Relaxed structures from a DFT study of S on P's site at the In core of the perfect 60° dislocation in InP (F-43m)

They can include metastable forms and reference structures, such as a clean host or a free molecule. Learned potentials proposed many of the starting structures, and made any amorphous part.

The defect in the dipole's cell (In288P287S, charge -1), relaxed in r2SCAN:
576
Lattice="19.6787 -20.5315 -0.9592 23.5939 20.5315 0.4259 0 0 16.707" pbc="T T T"
P 25.706 -0.478 -0.332
P 23.929 -3.854 -0.06
In 19.053 -2.978 -0.066
In 26.341 -2.987 -0.053
P 16.712 -3.885 0.04
P 21.709 -7.261 0.124
P 29.095 -7.179 0.137
In 24.115 -6.411 0.092
P 31.585 -3.539 0.083
P 21.515 -17.531 0.21
In 23.972 -16.656 0.204
P 24.137 -14.089 0.224
In 26.583 -13.253 0.23
P 26.645 -10.666 0.192
In 21.774 -9.82 0.2
In 29.08 -9.791 0.216
In 16.907 -6.423 0.208
In 31.519 -6.19 0.189
P 11.422 -0.629 0.241
In 16.786 -16.692 0.267
P 16.942 -14.136 0.338
In 19.336 -13.247 0.263
P 19.375 -10.691 0.261
In 14.621 -9.854 0.399
P 14.551 -7.324 0.409
In 34.233 -2.847 0.376
P 12.24 -10.715 0.538
In 12.064 -3.083 0.454
In 9.827 -6.613 0.644
P 42.158 -0.47 0.577
P 35.006 -0.389 0.614
In 37.454 0.406 0.582
P 7.411 -7.325 0.771
P 9.804 -4.125 0.802
P 37.989 2.936 0.768
In 5.357 -2.929 0.932
In 33.522 4.077 0.937
In 35.852 7.3 0.89
In 31.435 0.852 1.043
P 33.424 6.578 1.005
P 6.046 -0.445 1.141
In 1.328 0.466 1.103
In 31.014 10.691 1.116
In 8.578 0.386 1.164
P 9.214 2.901 1.194
S 31.031 3.458 1.245
In 28.629 7.393 1.23
P 28.608 9.911 1.236
In 11.797 3.61 1.28
P 11.774 6.257 1.257
P 26.299 6.424 1.331
In 14.188 7.213 1.323
P 14.207 9.828 1.257
P 21.485 9.811 1.347
In 16.645 10.673 1.324
In 23.882 10.693 1.319
P 23.95 13.25 1.347
P 16.726 13.254 1.318
In 26.341 14.159 1.304
P 16.858 2.953 1.449
In 26.449 3.876 1.38
P 19.116 6.386 1.389
In 21.519 7.249 1.383
In 19.171 14.095 1.361
P 19.401 16.655 1.418
P 26.544 16.707 1.393
In 21.857 17.546 1.431
P 14.923 -0.558 1.467
P 24.106 2.958 1.494
In 19.266 3.82 1.484
In 17.264 0.401 1.634
P 22.15 -0.466 1.734
In 24.515 0.421 1.734
P 29.312 -0.349 1.759
P 20.281 -3.854 2.043
In 22.664 -2.992 2.002
P 27.691 -3.78 2.066
In 15.503 -3.008 2.11
In 30.123 -2.804 2.094
P 25.379 -7.238 2.191
In 20.486 -6.405 2.206
In 27.801 -6.356 2.206
P 17.928 -17.574 2.344
In 20.345 -16.662 2.302
P 20.519 -14.103 2.345
In 22.936 -13.231 2.313
P 22.991 -10.666 2.29
P 30.278 -10.719 2.317
In 25.414 -9.812 2.272
P 18.107 -7.283 2.296
P 32.729 -7.152 2.297
In 15.787 -13.251 2.434
In 18.183 -9.831 2.354
In 35.202 -6.378 2.44
P 15.801 -10.709 2.475
In 13.363 -6.482 2.511
P 13.223 -3.962 2.52
P 35.392 -3.807 2.479
In 37.904 -2.991 2.549
In 11.05 -9.909 2.645
P 11.015 -7.401 2.715
P 38.576 -0.49 2.664
In 41.017 0.425 2.664
In 33.71 0.642 2.675
In 6.286 -6.437 2.879
In 8.777 -3.171 2.92
In 36.891 3.886 2.857
P 6.375 -3.902 3.002
P 34.497 3.092 3.008
P 36.994 6.423 2.961
In 32.255 7.376 3.127
P 2.456 -0.427 3.188
In 4.923 0.464 3.224
P 5.479 2.996 3.25
P 32.217 9.89 3.187
P 9.53 -0.731 3.285
In 7.989 3.799 3.278
P 8.104 6.385 3.282
P 29.844 6.624 3.31
In 10.569 7.192 3.332
In 27.435 10.745 3.338
In 13.004 10.757 3.328
In 13.561 0.258 3.431
P 13.14 2.841 3.391
In 29.832 4.131 3.397
P 15.452 6.369 3.428
In 25.108 7.281 3.425
P 17.863 9.807 3.419
P 25.065 9.832 3.404
In 20.282 10.665 3.436
P 20.364 13.23 3.447
P 27.478 13.279 3.384
In 22.779 14.112 3.444
P 27.611 3.009 3.494
In 15.556 3.782 3.505
P 22.731 6.394 3.479
In 17.876 7.232 3.468
P 23.011 16.668 3.511
In 25.43 17.593 3.494
P 20.518 2.964 3.593
In 22.899 3.839 3.57
P 18.539 -0.46 3.768
In 20.912 0.42 3.788
In 28.089 0.496 3.785
P 25.754 -0.455 3.856
P 23.938 -3.844 4.115
In 19.053 -2.977 4.111
In 26.349 -2.973 4.115
P 16.712 -3.884 4.217
P 31.577 -3.547 4.245
P 21.713 -7.257 4.301
P 29.093 -7.18 4.31
In 24.12 -6.404 4.266
P 21.512 -17.531 4.384
In 16.777 -16.691 4.434
In 23.97 -16.656 4.379
P 24.136 -14.089 4.4
In 26.582 -13.253 4.405
In 19.334 -13.246 4.437
P 19.376 -10.689 4.438
P 26.644 -10.667 4.368
In 21.775 -9.817 4.376
In 29.079 -9.792 4.391
In 16.908 -6.422 4.384
In 31.518 -6.198 4.356
P 11.426 -0.632 4.417
P 16.939 -14.134 4.511
In 34.207 -2.852 4.549
In 14.623 -9.852 4.575
P 14.552 -7.322 4.586
In 12.065 -3.085 4.631
P 12.244 -10.715 4.715
P 42.149 -0.469 4.744
P 34.929 -0.358 4.711
In 37.413 0.425 4.724
In 9.828 -6.614 4.822
P 7.412 -7.328 4.949
P 37.971 2.946 4.931
P 9.805 -4.126 4.98
In 5.358 -2.931 5.11
In 33.455 4.072 5.114
In 35.857 7.299 5.067
P 33.439 6.577 5.195
P 6.048 -0.447 5.316
In 8.577 0.387 5.342
In 1.322 0.466 5.275
In 31.018 10.687 5.296
P 9.215 2.901 5.371
P 31.092 3.23 5.355
P 11.774 6.257 5.433
In 28.643 7.388 5.423
P 14.207 9.829 5.431
P 28.612 9.906 5.418
In 11.797 3.609 5.456
P 26.305 6.429 5.515
In 14.189 7.213 5.499
P 21.486 9.809 5.525
In 16.645 10.674 5.499
In 23.883 10.691 5.5
P 23.951 13.248 5.525
P 16.727 13.255 5.489
In 19.172 14.094 5.537
In 26.342 14.157 5.487
P 14.923 -0.558 5.646
P 16.858 2.953 5.627
In 26.439 3.882 5.588
P 19.116 6.385 5.567
In 21.519 7.248 5.565
P 19.405 16.653 5.592
P 26.545 16.705 5.571
In 21.859 17.545 5.605
P 24.101 2.959 5.677
In 19.267 3.82 5.663
In 17.263 0.401 5.814
P 22.159 -0.464 5.912
P 29.307 -0.422 5.909
In 24.525 0.424 5.91
In 31.431 0.834 6.088
P 20.284 -3.851 6.219
P 27.682 -3.798 6.242
In 22.668 -2.99 6.179
In 15.503 -3.008 6.287
In 30.129 -2.89 6.281
In 25.412 -9.815 6.449
P 25.375 -7.242 6.367
In 20.489 -6.402 6.383
In 27.799 -6.373 6.382
P 17.919 -17.571 6.514
In 20.34 -16.662 6.474
P 20.517 -14.103 6.52
In 22.934 -13.233 6.488
P 22.99 -10.667 6.466
P 30.278 -10.719 6.492
In 18.187 -9.827 6.531
P 18.11 -7.279 6.473
P 32.73 -7.154 6.469
In 15.797 -13.244 6.613
In 35.203 -6.378 6.608
P 35.396 -3.801 6.639
P 15.805 -10.703 6.652
In 13.363 -6.484 6.689
P 13.224 -3.964 6.697
In 37.91 -2.986 6.72
In 11.049 -9.913 6.822
P 38.551 -0.476 6.808
In 41.006 0.428 6.825
P 11.015 -7.405 6.892
In 34.047 0.655 6.909
In 36.928 3.905 7.043
In 6.285 -6.44 7.057
In 8.776 -3.173 7.097
P 37.005 6.437 7.141
P 6.375 -3.905 7.18
P 34.539 3.146 7.187
In 32.255 7.369 7.307
P 2.462 -0.427 7.354
In 4.925 0.466 7.396
P 5.479 2.997 7.424
P 32.218 9.884 7.368
P 9.527 -0.731 7.463
In 7.989 3.8 7.453
In 29.922 4.055 7.468
P 8.104 6.386 7.458
P 29.861 6.567 7.482
In 10.569 7.192 7.507
In 27.44 10.736 7.523
In 13.005 10.755 7.503
In 13.558 0.256 7.608
P 13.139 2.84 7.568
P 15.451 6.369 7.604
In 17.875 7.23 7.644
In 25.112 7.28 7.609
P 17.862 9.804 7.592
P 25.066 9.831 7.585
In 20.281 10.664 7.612
P 20.365 13.228 7.622
P 27.479 13.272 7.565
In 22.779 14.111 7.62
P 27.648 3.013 7.675
In 15.555 3.781 7.683
P 22.734 6.394 7.659
P 23.013 16.667 7.685
In 25.43 17.594 7.669
P 20.519 2.965 7.773
In 22.9 3.838 7.756
P 18.542 -0.459 7.945
P 25.771 -0.467 8.028
In 20.917 0.421 7.965
In 28.097 0.5 7.971
P 23.938 -3.845 8.293
In 19.054 -2.977 8.288
In 26.353 -2.987 8.3
In 24.12 -6.405 8.444
P 16.713 -3.884 8.394
P 31.583 -3.566 8.435
P 26.643 -10.668 8.544
P 21.713 -7.256 8.478
P 29.092 -7.186 8.488
In 31.522 -6.218 8.538
P 21.512 -17.528 8.556
In 16.794 -16.686 8.618
In 23.97 -16.655 8.553
P 24.136 -14.088 8.576
In 26.582 -13.254 8.581
In 19.339 -13.244 8.615
P 19.378 -10.687 8.615
In 21.777 -9.816 8.553
In 29.079 -9.797 8.568
In 16.908 -6.423 8.561
P 11.424 -0.635 8.593
P 16.945 -14.131 8.691
In 34.22 -2.891 8.727
In 14.621 -9.855 8.753
P 14.552 -7.324 8.764
In 12.065 -3.088 8.808
P 12.242 -10.72 8.893
P 42.166 -0.469 8.893
In 37.49 0.427 8.925
In 9.826 -6.618 8.999
P 35.023 -0.416 8.961
P 7.41 -7.333 9.127
P 37.99 2.954 9.121
P 9.804 -4.129 9.156
In 35.852 7.293 9.248
In 5.356 -2.929 9.285
In 33.444 4.04 9.316
In 1.334 0.469 9.44
P 33.438 6.553 9.372
P 6.041 -0.445 9.494
In 8.57 0.387 9.518
P 9.212 2.901 9.547
P 31.085 3.181 9.54
In 31.015 10.681 9.474
In 11.795 3.608 9.632
P 11.772 6.256 9.609
In 28.663 7.343 9.592
P 14.206 9.827 9.607
P 28.618 9.872 9.593
P 19.114 6.386 9.744
P 26.312 6.416 9.691
In 14.187 7.212 9.675
In 21.518 7.249 9.742
P 21.483 9.81 9.703
In 16.645 10.669 9.671
In 23.88 10.692 9.678
P 16.728 13.249 9.656
P 23.949 13.249 9.704
In 19.172 14.093 9.709
In 26.339 14.162 9.661
P 26.542 16.709 9.748
P 14.921 -0.559 9.822
P 16.858 2.954 9.804
In 19.268 3.821 9.842
In 26.467 3.869 9.771
P 19.407 16.654 9.762
In 21.863 17.546 9.778
P 24.119 2.957 9.854
In 17.261 0.402 9.988
P 22.169 -0.463 10.084
P 29.335 -0.422 10.094
In 24.539 0.422 10.086
P 20.285 -3.851 10.396
P 27.684 -3.803 10.425
In 22.668 -2.99 10.357
In 31.464 0.815 10.393
P 25.376 -7.243 10.545
In 15.502 -3.008 10.463
In 30.132 -2.894 10.469
P 22.991 -10.666 10.643
In 25.413 -9.816 10.626
P 18.11 -7.279 10.65
In 20.489 -6.402 10.56
In 27.8 -6.377 10.562
P 17.937 -17.566 10.696
In 20.353 -16.658 10.653
P 20.522 -14.1 10.698
In 22.939 -13.231 10.666
P 30.276 -10.723 10.67
In 18.187 -9.826 10.708
P 32.729 -7.165 10.651
In 15.799 -13.243 10.791
P 15.806 -10.703 10.829
In 35.206 -6.404 10.782
P 35.409 -3.836 10.81
In 13.362 -6.485 10.866
P 13.223 -3.964 10.875
In 37.919 -2.996 10.898
In 11.047 -9.917 10.998
P 38.645 -0.502 10.972
In 41.071 0.43 10.992
P 11.015 -7.408 11.068
In 34.102 0.643 11.124
In 6.284 -6.437 11.231
In 36.931 3.907 11.23
In 8.775 -3.173 11.272
P 37.007 6.438 11.321
P 6.373 -3.903 11.355
P 34.545 3.141 11.388
P 2.45 -0.421 11.535
In 32.254 7.359 11.479
P 32.217 9.876 11.543
P 9.526 -0.731 11.637
In 4.918 0.466 11.576
P 5.476 2.997 11.601
In 7.987 3.799 11.63
P 8.103 6.384 11.635
P 13.137 2.841 11.744
In 29.953 4.009 11.686
P 29.869 6.531 11.665
In 10.568 7.189 11.685
In 13.004 10.746 11.681
In 27.438 10.737 11.681
P 27.477 13.273 11.734
In 13.558 0.257 11.785
P 15.45 6.37 11.782
P 22.735 6.392 11.833
In 17.873 7.233 11.821
In 25.116 7.272 11.781
P 17.859 9.808 11.77
P 25.066 9.826 11.759
In 20.279 10.667 11.789
P 20.36 13.232 11.799
In 22.775 14.116 11.796
In 25.428 17.598 11.846
P 20.525 2.966 11.948
P 27.661 2.991 11.862
In 15.554 3.782 11.859
In 22.911 3.836 11.93
P 23.009 16.673 11.864
P 18.539 -0.46 12.117
In 20.913 0.42 12.132
P 25.774 -0.469 12.204
In 28.114 0.473 12.172
P 23.937 -3.847 12.47
In 19.053 -2.977 12.464
In 26.352 -2.988 12.484
In 24.119 -6.407 12.622
P 16.712 -3.884 12.57
P 31.589 -3.571 12.613
P 21.515 -17.529 12.738
In 23.972 -16.656 12.733
P 26.643 -10.669 12.722
In 21.777 -9.817 12.731
In 29.079 -9.798 12.746
P 21.712 -7.257 12.654
P 29.092 -7.188 12.668
In 16.907 -6.423 12.738
In 31.521 -6.218 12.717
In 16.802 -16.684 12.799
P 24.137 -14.089 12.754
In 26.583 -13.255 12.759
In 19.342 -13.243 12.793
P 19.378 -10.687 12.792
P 11.421 -0.631 12.771
P 16.949 -14.129 12.868
In 14.62 -9.856 12.93
P 14.551 -7.325 12.94
In 34.231 -2.923 12.894
In 12.063 -3.085 12.984
P 12.242 -10.722 13.069
P 35.198 -0.508 13.053
P 42.157 -0.464 13.097
In 37.602 0.418 13.079
In 9.827 -6.615 13.174
P 7.41 -7.327 13.3
P 9.804 -4.127 13.332
P 38.003 2.955 13.301
In 35.85 7.29 13.427
In 5.355 -2.929 13.462
In 33.422 4.032 13.511
P 33.436 6.548 13.548
In 1.328 0.469 13.63
In 31.015 10.688 13.642
P 6.042 -0.444 13.67
In 8.574 0.387 13.694
P 9.212 2.901 13.724
In 28.65 7.372 13.739
P 31.089 3.132 13.786
In 11.795 3.609 13.81
P 11.772 6.256 13.787
P 14.206 9.827 13.788
P 28.613 9.894 13.757
In 23.88 10.694 13.848
P 16.724 13.251 13.845
In 26.34 14.161 13.833
P 19.114 6.387 13.919
P 26.315 6.407 13.865
In 14.187 7.212 13.854
In 21.518 7.249 13.915
P 21.483 9.811 13.877
In 16.644 10.671 13.854
P 23.948 13.251 13.877
In 19.169 14.094 13.89
P 19.406 16.655 13.947
P 26.542 16.709 13.923
P 14.922 -0.557 13.998
P 16.858 2.954 13.979
P 24.125 2.959 14.032
In 19.266 3.821 14.013
In 26.482 3.854 13.955
In 21.86 17.551 13.959
In 17.264 0.402 14.164
In 24.517 0.418 14.248
P 22.151 -0.467 14.252
P 29.334 -0.422 14.282
In 22.665 -2.992 14.533
P 20.282 -3.853 14.572
P 27.682 -3.805 14.604
In 15.503 -3.007 14.64
In 30.129 -2.871 14.636
P 25.373 -7.247 14.722
In 20.487 -6.404 14.737
In 27.795 -6.375 14.74
In 20.35 -16.661 14.834
In 22.937 -13.233 14.843
P 22.99 -10.668 14.82
P 30.277 -10.72 14.849
In 25.412 -9.818 14.803
P 18.108 -7.281 14.826
P 32.727 -7.155 14.835
In 31.462 0.785 14.826
P 17.934 -17.571 14.878
P 20.521 -14.102 14.876
In 18.185 -9.829 14.884
In 15.795 -13.248 14.968
P 15.803 -10.707 15.006
In 13.364 -6.481 15.042
In 35.203 -6.39 14.972
P 35.398 -3.82 15.01
P 13.223 -3.96 15.051
In 37.91 -2.989 15.076
In 34.14 0.531 15.116
In 11.052 -9.906 15.172
P 11.017 -7.399 15.244
P 38.606 -0.492 15.205
In 41.041 0.427 15.2
In 6.284 -6.437 15.407
In 8.776 -3.173 15.449
In 36.914 3.893 15.41
P 6.374 -3.902 15.531
P 34.539 3.07 15.542
P 37.004 6.427 15.497
In 32.253 7.388 15.635
P 2.454 -0.424 15.717
P 32.219 9.899 15.716
P 9.528 -0.731 15.813
In 4.921 0.465 15.755
P 5.478 2.997 15.78
In 7.989 3.799 15.808
In 29.887 4.137 15.753
P 8.104 6.385 15.813
P 29.847 6.631 15.84
P 13.139 2.841 15.921
In 10.569 7.192 15.863
In 25.112 7.28 15.945
P 17.861 9.808 15.949
P 25.065 9.831 15.931
In 27.438 10.739 15.856
In 13.003 10.754 15.861
P 27.477 13.275 15.91
In 13.559 0.258 15.961
In 15.555 3.782 16.035
P 15.451 6.369 15.959
P 22.733 6.393 16.006
In 17.874 7.232 15.998
In 20.281 10.667 15.966
P 20.362 13.232 15.977
In 22.777 14.115 15.973
P 23.009 16.672 16.042
In 25.428 17.595 16.023
P 20.517 2.963 16.121
P 27.684 2.972 16.051
In 22.899 3.836 16.099
P 18.541 -0.46 16.295
In 20.916 0.419 16.312
In 28.057 0.41 16.326
